Crystal	Case	Theory	Quadrupole coupling eQVzz/h of ¹⁴N [MHz]	Net spin on the atom (in its Voronoi cell) [electrons]
AlN	defect pair of aluminum-site beryllium and aluminum-site lithium, charge -1, spin 1, about C1 symmetry, nucleus: N with 3 Al at 1.89 to 1.90 Å and 1 Li at 2.30 Å, 3.44 Å from the atom with the most spin	r2SCAN on HSE06 geometries	4.76	0.659